DFT results

A substitutional Pt impurity at the Ga site in ZB GaAs (μ_tot(q = 0) = 1 μB, μ_tot(q = -1) = 0 μB) was studied in r²SCAN (remark: the spin is unsure; a lower electronic state was found; such values missed their lab check), where its PL FWHM (0 K, electron capture, initial charge 0) equals 0.09 eV and its emission FWHM at 0 K for hole capture in charge state -1 equals 0.10 eV.
Within r²SCAN, a substitutional Ir impurity at the Si site in α-quartz SiO₂ (space group P3₂21, trigonal) (M_tot = 3 μ_B at q = 0, M_tot = 2 μ_B at q = -1, metastable state at q = -1) (remark: such values missed their lab check) is found to have a PL FWHM (0 K, electron capture, initial charge 0) of 0.52 eV and an emission FWHM at 0 K for hole capture in charge state -1 of 0.54 eV.
An Ir interstitial defect in diamond cubic Si (μ_tot(q = +1) = 0 μB, μ_tot(q = 0) = 1 μB) was studied in HISS (remark: the spin is unsure; such values missed their lab check), where its PL FWHM (0 K, electron capture, initial charge +1) equals 0.10 eV and its emission FWHM at 0 K for hole capture in charge state 0 equals 0.10 eV.
A C interstitial defect in β-Ga₂O₃ (space group C2/m, monoclinic) (μ_tot(q = +2) = 0 μB, μ_tot(q = +1) = 1 μB) was studied in HISS (remark: one charge is never the lowest (negative U); the host also self-traps holes; such values missed their lab check), where its emission FWHM at 0 K for hole capture in charge state +1 equals 0.66 eV.
Within HISS, a substitutional Si impurity at the Zr site in monoclinic ZrO₂ (space group P2₁/c, monoclinic) (M_tot = 1 μ_B at q = +1, M_tot = 0 μ_B at q = 0, metastable state at q = 0) (remark: it has rearranged away from the named sites; such values missed their lab check) is found to have a PL FWHM (0 K, electron capture, initial charge +1) of 0.62 eV.
Within HSE, a defect pair of a substitutional Zr impurity at the Hf site and an O-site vacancy in monoclinic HfO₂ (space group P2₁/c, monoclinic) (O site in a shell of 3 Hf, mean radius 2.08 Å, charge states +1 and 0 with net moments of 1 μB and 0 μB respectively, the 0 state being metastable) (remark: the host also self-traps holes; such values missed their lab check) is found to have an emission FWHM at 0 K for hole capture in charge state 0 of 0.49 eV.
A substitutional Nb impurity at the Ga site in hexagonal GaN (μ_tot(q = +1) = 1 μB, μ_tot(q = 0) = 2 μB) was studied in HSE (remark: such values missed their lab check), where its emission FWHM at 0 K for hole capture in charge state 0 equals 0.45 eV.
A substitutional Mo impurity at the Si site in 4H-SiC (quasi-cubic Si site, spin moment 1 μB in charge state +1 and 2 μB in charge state 0) was studied in HISS (remark: such values missed their lab check), where its PL FWHM (0 K, electron capture, initial charge +1) equals 0.42 eV and its emission FWHM at 0 K for hole capture in charge state 0 equals 0.42 eV.
A substitutional Sb impurity at the Si site in β-Si₃N₄ (M_tot = 1 μ_B at q = 0, M_tot = 0 μ_B at q = -1, metastable state at q = 0) was studied in HISS (remark: it has rearranged away from the named sites; one charge is never the lowest (negative U); such values missed their lab check), where its PL FWHM (0 K, electron capture, initial charge 0) equals 0.70 eV and its emission FWHM at 0 K for hole capture in charge state -1 equals 0.68 eV.
Substitutional Fe in diamond-cubic Ge (M_tot = 2 μ_B at q = 0, M_tot = 3 μ_B at q = -1, metastable state at q = -1) was studied in HSE (remark: the spin is unsure; may be a broken-symmetry spin state; depends on the cell's size; such values missed their lab check), where its PL FWHM (0 K, electron capture, initial charge 0) equals 0.05 eV and its emission FWHM at 0 K for hole capture in charge state -1 equals 0.03 eV.